Calculated properties

Within DFT-LDA, Sr2CP2Cl2 (space group C2/m) (-3% biaxial strain in the (001) plane) is found to have a theoretical lowest direct band-gap energy E_dir of 1.497 eV.
Within DFT (PBEsol), NbZrPb2O6 (space group Fm-3m, #225) (+2.4% equibiaxial strain in (001)) is found to have a ρ_calc of 8.145 g/cm3, an average nearest-neighbour interatomic distance of 2.198 Å, a shortest Zr–neighbor distance in the first coordination shell of 2.059 Å, a largest Zr–ligand distance in the first coordination shell of 2.143 Å and an ε_⊥ (normal to the (001) plane) of -1.379 %.
Re2YSiC (space group Cmcm, #63) (+1% equibiaxial strain in (001)) was studied in DFT (PBE), where its lattice parameter a equals 3.992 Å, its unit cell dimension b equals 11.04 Å, its cell length c equals 7.203 Å, its ρ_calc equals 10.50 g/cm3, its average nearest-neighbour interatomic distance equals 2.216 Å and its shortest Si–neighbor distance in the first coordination shell equals 2.477 Å.
ordered Mg0.4Zn0.6O (space group Cm, #8) (-1% equibiaxial strain in (001)) was studied in r2SCAN meta-GGA, where its lattice parameter a equals 10.56 Å, its unit cell dimension b equals 3.200 Å, its cell length c equals 7.907 Å, its ρ_calc equals 4.590 g/cm3, its average nearest-neighbour interatomic distance equals 1.961 Å and its shortest Mg–neighbor distance in the first coordination shell equals 1.953 Å.
Within DFT-LDA, 4H-SiC (-1% equibiaxial strain in (0001)) is found to have an average electron effective mass of 0.35 m₀. Experiment gives unstrained SiC (4H, P63mc) an electron mass of 0.4 m_e (per valley with 3 valleys, used for Richardson constant on (0001)).
Within WC, rock-salt LiCl (space group Fm-3m) (+2% biaxial strain in the (001) plane, other dimensions held) (remark: doubtful) is found to have a hole eff. mass (directional harmonic avg.) of 1.131 m₀.
CuIn2GeO6 (space group P-6m2) (+2.4% biaxial strain in the (0001) plane) was studied in r2SCAN meta-GGA, where its magnetic moment equals 0.11 μB/atom.
matlockite (PbFCl) (under 6 GPa) was studied in DFT (PBEsol), where its average electron effective mass equals 0.38 m₀.